| crystal | space group | functional | volume [Å³ per atom] |
|---|---|---|---|
| Zn3SSe2 | Cmc2_1, orthorhombic | PBEsol | 21 |